Relaxed structures from a DFT study of interstitial Ni at the In core of the 90° Shockley partial in InP (F-43m)

They can include metastable forms and reference structures, such as a clean host or a free molecule. Learned potentials proposed many of the starting structures, and made any amorphous part.

The defect in the dipole's cell (In288NiP288, charge +2), relaxed in r2SCAN:
577
Lattice="20.4103 -20.5032 0.021 22.9027 20.5032 -0.0398 0 0 16.707" pbc="T T T"
P 11.418 -10.678 0.014
P 25.875 -10.658 0.007
In 21.087 -9.824 0.005
In 28.276 -9.817 0.008
P 21.135 -7.263 0.006
P 28.303 -7.266 0.011
In 16.329 -6.401 0.003
In 23.544 -6.399 0.007
In 30.701 -6.426 0.03
P 30.781 -3.862 0.013
P 37.693 -3.929 -0.001
P 16.47 -3.841 0.007
P 23.69 -3.839 0.003
In 18.922 -2.99 0.009
In 26.098 -2.96 -0.003
P 3.523 -0.455 0.016
P 19.329 -0.451 0.024
In 21.747 0.438 -0.004
P 36.881 2.933 -0.011
P 22.062 2.985 0.002
P 14.983 3.125 0.007
In 17.378 3.91 0.01
In 24.484 3.861 -0.006
P 17.437 6.447 0.014
P 24.594 6.415 -0.002
P 31.883 6.353 0.036
In 34.308 7.241 -0.012
In 19.834 7.284 0.002
In 27.017 7.256 0
P 12.646 9.792 -0.004
P 19.838 9.832 0.008
P 27.048 9.816 -0.009
In 15.042 10.632 0.039
In 22.235 10.689 -0.009
In 29.468 10.664 0.001
P 22.178 13.246 -0.018
P 29.433 13.227 -0.027
In 17.392 14.027 -0.002
In 24.581 14.094 -0.029
In 31.868 3.774 0.111
P 15.004 13.177 0.093
In 14.648 0.609 0.174
In 33.185 -3.084 0.29
P 33.936 -0.614 0.9
In 12.063 0.577 1.17
P 36.01 -0.629 1.738
In 12.659 -6.289 2.041
P 12.711 -3.684 1.963
P 30.048 -0.499 2.008
In 25.38 0.444 1.998
In 40.857 0.447 2.032
P 11.411 3.028 2.042
In 6.771 3.888 2.016
In 9.065 7.281 2.039
In 23.226 17.508 2.04
P 22.859 20.057 2.036
P 17.63 -17.509 2.083
In 20.038 -16.648 2.087
P 19.914 -14.095 2.089
P 27.09 -14.074 2.078
In 15.029 -13.271 2.094
In 22.316 -13.239 2.089
P 15.036 -10.689 2.091
P 22.285 -10.684 2.09
P 29.453 -10.685 2.091
In 31.859 -9.89 2.096
In 10.215 -9.784 2.107
In 17.462 -9.829 2.094
In 24.683 -9.82 2.094
P 31.844 -7.356 2.099
P 17.515 -7.26 2.101
P 24.72 -7.267 2.092
P 10.229 -7.194 2.087
In 19.943 -6.41 2.097
In 27.119 -6.421 2.093
P 27.225 -3.864 2.082
P 5.201 -3.845 2.083
P 20.094 -3.848 2.104
In 36.515 -3.141 2.102
In 7.622 -2.987 2.089
In 15.254 -2.951 2.072
In 22.521 -2.971 2.087
In 29.621 -3.039 2.098
P 7.189 -0.443 2.116
P 22.935 -0.431 2.069
In 4.735 0.431 2.078
In 18.238 0.431 2.14
P 4.408 2.978 2.065
P 18.489 2.982 2.099
P 25.703 2.99 2.069
In 35.546 3.715 2.076
In 28.161 3.82 2.075
In 20.894 3.853 2.093
In 13.797 3.962 2.087
P 35.508 6.312 2.064
P 20.998 6.408 2.093
P 28.24 6.386 2.082
P 13.834 6.485 2.093
In 30.675 7.228 2.129
In 16.249 7.272 2.103
In 23.402 7.275 2.088
P 16.243 9.813 2.123
P 23.43 9.833 2.083
P 30.704 9.811 2.091
In 18.637 10.665 2.098
In 25.841 10.684 2.078
P 18.585 13.216 2.096
P 25.801 13.245 2.064
In 20.972 14.085 2.075
In 28.215 14.096 2.062
P 20.84 16.641 2.054
In 34.225 -6.534 2.227
P 15.83 -0.442 2.168
P 33.035 2.881 2.25
P 34.165 -3.997 2.413
In 32.352 0.414 2.65
Ni 10.843 1.364 3.437
P 12.044 -0.366 3.881
P 39.573 -0.437 4.048
In 28.826 0.426 4.041
In 37.089 0.427 3.987
P 13.858 -7.185 4.147
In 11.51 -2.924 4.112
P 26.44 -0.441 4.135
In 1.153 0.435 4.142
In 8.389 0.603 4.095
P 36.854 2.969 4.145
In 39.292 3.837 4.124
P 10.273 6.517 4.149
P 29.49 13.29 4.149
P 24.443 16.646 4.132
In 19.642 17.527 4.129
P 21.242 -17.519 4.172
In 23.635 -16.653 4.173
P 16.278 -14.106 4.175
P 23.51 -14.104 4.177
In 18.696 -13.248 4.175
In 25.898 -13.245 4.175
P 11.42 -10.688 4.189
P 18.677 -10.688 4.177
P 25.856 -10.698 4.179
In 28.25 -9.867 4.179
In 13.831 -9.776 4.168
In 21.089 -9.833 4.178
P 21.139 -7.275 4.179
P 28.249 -7.329 4.182
In 30.66 -6.588 4.194
In 16.31 -6.375 4.184
In 23.544 -6.405 4.178
In 9.012 -6.307 4.179
P 30.64 -4.067 4.17
P 37.707 -3.899 4.204
P 16.424 -3.806 4.193
P 23.684 -3.849 4.173
P 9.003 -3.696 4.167
In 3.943 -3.004 4.168
In 18.898 -2.975 4.185
In 26.09 -2.987 4.167
P 3.571 -0.456 4.152
P 19.336 -0.438 4.247
In 21.777 0.436 4.184
In 14.6 0.479 4.188
P 29.355 2.944 4.185
P 14.905 3.016 4.165
P 22.077 2.985 4.174
P 7.926 3.11 4.152
In 17.326 3.85 4.181
In 24.5 3.853 4.16
In 10.292 4.01 4.196
P 31.879 6.346 4.241
P 17.404 6.402 4.193
P 24.61 6.415 4.168
In 34.309 7.226 4.159
In 12.677 7.321 4.185
In 19.808 7.257 4.181
In 27.031 7.27 4.167
P 12.644 9.849 4.186
P 19.828 9.81 4.182
P 27.071 9.839 4.163
In 15.058 10.63 4.22
In 22.225 10.678 4.172
In 29.493 10.707 4.171
P 22.176 13.235 4.162
In 17.398 14.05 4.19
In 24.578 14.089 4.152
In 31.85 3.767 4.332
P 15.028 13.164 4.27
In 32.925 -3.122 4.492
P 32.25 -0.634 5.13
P 30.171 -0.632 5.952
P 36.125 -0.501 6.131
In 40.828 0.435 6.136
In 11.243 0.684 6.073
P 12.724 -3.716 6.245
In 29.582 -3.125 6.243
In 7.631 -2.949 6.245
P 7.223 -0.396 6.165
In 4.764 0.435 6.206
P 4.409 2.979 6.239
In 28.127 3.85 6.246
P 35.558 6.4 6.25
P 25.81 13.248 6.238
In 20.978 14.099 6.247
In 28.224 14.104 6.235
P 20.841 16.657 6.221
In 23.229 17.521 6.217
P 22.865 20.071 6.174
P 17.61 -17.517 6.254
In 20.026 -16.66 6.257
P 19.905 -14.104 6.265
P 27.095 -14.065 6.271
In 15.072 -13.226 6.263
In 22.309 -13.248 6.267
P 15.052 -10.658 6.251
P 22.278 -10.692 6.269
P 29.453 -10.665 6.275
In 31.857 -9.861 6.303
In 10.216 -9.788 6.277
In 17.478 -9.818 6.263
In 24.675 -9.828 6.265
P 17.529 -7.257 6.257
P 24.707 -7.276 6.269
P 31.845 -7.326 6.307
P 10.227 -7.197 6.27
In 19.954 -6.409 6.265
In 27.108 -6.448 6.272
In 12.664 -6.317 6.255
P 20.102 -3.852 6.26
P 27.189 -3.896 6.267
P 5.217 -3.833 6.253
In 22.527 -2.98 6.263
In 36.508 -3.047 6.275
In 15.236 -2.917 6.294
P 22.94 -0.44 6.266
In 18.075 0.438 6.302
In 25.351 0.458 6.25
P 18.474 2.978 6.271
P 25.685 3.001 6.258
P 11.466 3.172 6.302
In 20.89 3.844 6.258
In 35.64 3.84 6.275
In 6.764 3.897 6.282
In 13.89 3.944 6.291
P 20.998 6.403 6.266
P 28.23 6.409 6.263
P 13.85 6.474 6.269
In 9.066 7.302 6.256
In 16.257 7.28 6.29
In 23.405 7.269 6.255
In 30.662 7.255 6.305
P 16.25 9.82 6.308
P 23.436 9.83 6.257
P 30.699 9.83 6.266
In 18.646 10.662 6.272
In 25.848 10.683 6.251
P 18.598 13.21 6.269
In 34.238 -6.521 6.374
P 15.576 -0.363 6.386
P 33.22 2.939 6.43
P 34.191 -3.98 6.489
In 33.845 0.464 6.82
P 10.541 -0.49 8.17
In 29.124 0.434 8.194
In 37.365 0.404 8.162
P 21.234 -17.524 8.341
In 23.624 -16.658 8.349
In 25.894 -13.197 8.348
In 13.842 -9.809 8.346
P 13.891 -7.234 8.32
In 16.331 -6.398 8.346
P 16.473 -3.837 8.338
In 3.973 -2.98 8.35
In 11.292 -2.984 8.272
In 26.099 -2.961 8.349
P 39.753 -0.453 8.265
P 3.628 -0.428 8.325
P 19.332 -0.448 8.333
P 26.635 -0.434 8.265
In 1.168 0.429 8.305
In 21.748 0.442 8.327
P 36.883 2.935 8.341
P 7.946 3.018 8.347
P 22.066 2.988 8.35
P 29.389 2.974 8.313
In 24.487 3.864 8.344
In 39.296 3.852 8.316
P 10.258 6.493 8.345
In 34.307 7.241 8.343
P 27.052 9.824 8.345
In 22.244 10.7 8.346
P 29.439 13.241 8.332
P 22.19 13.257 8.337
In 24.595 14.108 8.328
P 24.467 16.667 8.306
In 19.643 17.496 8.316
P 16.282 -14.093 8.355
P 23.518 -14.101 8.35
In 18.701 -13.238 8.356
P 11.418 -10.677 8.371
P 18.675 -10.677 8.356
P 25.875 -10.651 8.353
In 21.089 -9.824 8.357
In 28.275 -9.808 8.361
P 21.137 -7.264 8.359
P 28.303 -7.258 8.364
In 8.949 -6.391 8.361
In 23.546 -6.4 8.359
In 30.702 -6.423 8.385
P 30.781 -3.859 8.368
P 37.697 -3.923 8.352
P 8.858 -3.826 8.354
P 23.691 -3.839 8.355
In 18.924 -2.986 8.35
In 8.168 0.462 8.372
P 15.023 3.116 8.381
In 17.401 3.917 8.373
In 10.289 3.968 8.412
P 24.597 6.419 8.35
P 31.883 6.354 8.39
P 17.451 6.456 8.374
In 12.665 7.287 8.363
In 19.845 7.293 8.359
In 27.019 7.262 8.353
P 12.653 9.818 8.357
P 19.848 9.841 8.363
In 15.05 10.646 8.398
In 29.471 10.674 8.356
P 15.009 13.19 8.449
In 17.397 14.034 8.353
In 31.866 3.775 8.466
In 33.185 -3.082 8.645
In 14.543 0.608 8.56
P 33.935 -0.612 9.255
In 12.078 0.605 9.883
P 36.01 -0.626 10.09
P 12.764 -3.744 10.293
In 25.378 0.445 10.346
P 22.879 20.064 10.349
P 17.633 -17.507 10.432
In 20.041 -16.648 10.433
P 19.917 -14.095 10.439
P 27.08 -14.044 10.428
In 15.031 -13.271 10.446
In 22.32 -13.24 10.439
P 15.037 -10.691 10.441
P 22.287 -10.684 10.442
In 17.463 -9.826 10.445
In 24.684 -9.82 10.447
P 17.514 -7.256 10.449
P 24.719 -7.266 10.446
P 10.231 -7.19 10.447
In 19.942 -6.406 10.447
In 27.118 -6.419 10.449
In 12.674 -6.327 10.384
P 27.223 -3.862 10.437
P 5.225 -3.824 10.448
In 22.519 -2.969 10.438
In 15.285 -2.934 10.415
P 30.045 -0.498 10.363
P 22.931 -0.427 10.41
In 40.872 0.449 10.367
P 4.388 2.977 10.418
P 11.441 3.039 10.44
P 25.703 2.991 10.42
In 35.547 3.715 10.429
In 28.161 3.821 10.428
In 6.734 3.92 10.405
In 20.91 3.859 10.448
In 13.799 3.962 10.437
P 35.51 6.312 10.417
P 21.009 6.414 10.448
P 28.241 6.388 10.435
In 9.054 7.316 10.424
In 23.41 7.282 10.442
P 23.438 9.84 10.437
P 30.704 9.813 10.444
In 25.848 10.694 10.434
P 18.59 13.222 10.449
P 25.812 13.256 10.421
In 20.976 14.091 10.428
In 28.226 14.116 10.425
P 20.844 16.647 10.405
In 23.23 17.514 10.391
P 29.447 -10.655 10.451
In 31.859 -9.88 10.459
In 10.213 -9.78 10.463
P 31.845 -7.347 10.456
P 20.092 -3.843 10.451
In 36.516 -3.138 10.455
In 29.62 -3.038 10.452
In 7.644 -2.933 10.477
P 7.221 -0.389 10.549
P 15.903 -0.441 10.465
In 4.771 0.433 10.454
In 18.28 0.431 10.462
P 18.516 2.985 10.456
P 13.849 6.489 10.458
In 30.675 7.23 10.482
In 16.256 7.279 10.462
P 16.25 9.82 10.479
In 18.643 10.671 10.452
In 34.227 -6.529 10.584
P 33.034 2.881 10.603
P 34.166 -3.993 10.768
In 32.35 0.414 11.005
P 12.36 -0.458 12.215
In 37.096 0.427 12.336
In 11.635 -2.916 12.442
P 39.582 -0.434 12.387
In 28.821 0.426 12.395
P 21.223 -17.521 12.525
In 23.614 -16.655 12.529
P 16.279 -14.104 12.529
P 23.505 -14.104 12.531
In 18.699 -13.247 12.527
In 25.893 -13.239 12.535
P 11.422 -10.691 12.541
P 18.676 -10.686 12.529
P 25.852 -10.693 12.537
In 28.246 -9.861 12.545
In 13.835 -9.784 12.523
In 21.09 -9.831 12.531
P 21.135 -7.271 12.532
P 28.247 -7.323 12.541
P 13.864 -7.198 12.504
In 16.311 -6.374 12.535
In 23.542 -6.404 12.532
In 9.027 -6.259 12.536
P 30.639 -4.065 12.526
P 16.431 -3.806 12.545
P 23.679 -3.847 12.527
P 9.064 -3.646 12.532
In 3.933 -3.001 12.523
In 18.901 -2.97 12.537
In 26.086 -2.985 12.522
P 3.527 -0.457 12.486
P 26.432 -0.439 12.489
In 1.126 0.433 12.48
In 21.793 0.437 12.534
P 29.353 2.944 12.539
P 14.934 2.976 12.499
P 22.085 2.987 12.531
P 36.857 2.969 12.497
P 7.873 3.116 12.495
In 17.324 3.842 12.532
In 39.295 3.839 12.475
In 24.505 3.856 12.515
In 10.258 3.961 12.516
P 17.413 6.396 12.546
P 24.615 6.417 12.523
P 10.259 6.494 12.499
In 34.31 7.225 12.512
In 12.656 7.307 12.54
In 19.81 7.255 12.534
In 27.035 7.275 12.52
P 12.643 9.839 12.541
P 19.829 9.809 12.536
P 27.078 9.844 12.516
In 22.225 10.677 12.526
In 29.5 10.719 12.524
P 22.173 13.234 12.515
P 29.507 13.303 12.504
In 17.397 14.049 12.543
In 24.574 14.087 12.505
P 24.435 16.643 12.485
In 19.641 17.528 12.48
In 30.659 -6.586 12.551
P 37.706 -3.9 12.556
P 19.36 -0.437 12.588
In 14.739 0.409 12.553
P 31.878 6.345 12.594
In 15.054 10.626 12.574
P 15.028 13.162 12.624
In 8.343 0.597 12.662
In 31.849 3.766 12.685
In 32.925 -3.121 12.847
P 32.249 -0.633 13.484
In 10.825 0.583 13.917
P 30.17 -0.631 14.306
P 36.13 -0.501 14.483
In 40.817 0.433 14.488
P 22.847 20.068 14.523
P 17.603 -17.518 14.61
In 20.018 -16.659 14.614
P 19.902 -14.103 14.62
P 27.081 -14.063 14.634
In 15.073 -13.224 14.619
In 22.308 -13.248 14.621
P 15.051 -10.655 14.613
P 22.276 -10.691 14.624
P 29.451 -10.68 14.633
In 10.216 -9.787 14.626
In 17.478 -9.816 14.617
In 24.673 -9.829 14.624
P 17.524 -7.253 14.615
P 24.704 -7.276 14.625
P 10.231 -7.198 14.618
In 19.95 -6.405 14.621
In 27.105 -6.446 14.631
In 12.67 -6.327 14.613
P 5.196 -3.859 14.599
P 27.186 -3.894 14.623
P 20.097 -3.848 14.62
P 12.744 -3.74 14.618
In 29.58 -3.124 14.598
In 22.524 -2.977 14.62
In 36.508 -3.048 14.628
In 7.603 -2.941 14.585
P 6.973 -0.45 14.572
P 22.933 -0.437 14.631
In 4.609 0.423 14.603
In 25.346 0.458 14.609
P 4.37 2.978 14.599
P 11.434 3.009 14.555
P 18.48 2.979 14.627
P 25.684 3 14.615
In 20.891 3.843 14.615
In 28.126 3.85 14.601
In 35.642 3.84 14.628
In 6.731 3.896 14.597
In 13.813 3.869 14.584
P 13.836 6.417 14.605
P 20.998 6.401 14.62
P 28.23 6.409 14.617
P 35.559 6.399 14.602
In 9.063 7.281 14.599
In 16.233 7.254 14.632
In 23.404 7.265 14.609
P 23.431 9.824 14.611
P 30.699 9.828 14.618
In 18.635 10.651 14.623
In 25.842 10.674 14.604
P 18.591 13.2 14.621
P 25.798 13.234 14.591
In 20.97 14.092 14.6
In 28.211 14.088 14.583
P 20.831 16.65 14.573
In 23.217 17.517 14.568
In 31.853 -9.868 14.653
P 31.844 -7.332 14.661
In 34.237 -6.524 14.727
In 15.246 -2.936 14.656
In 18.143 0.433 14.665
In 30.662 7.254 14.658
P 16.24 9.799 14.659
P 34.191 -3.982 14.842
P 15.684 -0.397 14.761
P 33.222 2.938 14.783
In 33.849 0.463 15.172
P 10.508 -0.508 16.246
In 29.124 0.434 16.549
In 37.366 0.402 16.519
In 11.26 -2.954 16.595
P 39.754 -0.455 16.626
P 26.634 -0.433 16.621
In 8.15 0.388 16.638
In 10.25 3.878 16.617
P 21.223 -17.523 16.704
In 23.614 -16.655 16.708
P 16.281 -14.093 16.712
P 23.512 -14.099 16.711
In 18.699 -13.239 16.711
In 25.892 -13.204 16.708
P 18.674 -10.677 16.711
In 13.839 -9.801 16.709
P 13.884 -7.223 16.693
In 8.943 -6.404 16.705
P 8.843 -3.847 16.685
In 3.951 -2.997 16.689
In 1.097 0.426 16.684
P 7.911 2.957 16.656
P 29.389 2.974 16.667
In 39.294 3.851 16.673
P 10.26 6.42 16.677
In 12.655 7.257 16.685
P 24.446 16.652 16.656
In 19.639 17.492 16.671
